dissociative electron ionisation of isolated AlCl(NH3) (products: AlCl, NH3⁺, 2 e⁻)
functional: ωB97M-V//ωB97X-D3(BJ)
remark: not checked against measurements
thermochemical threshold at 0 K: 10.54 eV

gas-phase electron–SnFBr2 collision process yielding the SnBr2⁺ fragment ion, a neutral F atom and 2 free electrons
functional: ωB97M-V//ωB97X-D3(BJ)
remark: not checked against measurements
thermochemical threshold at 0 K: 12.48 eV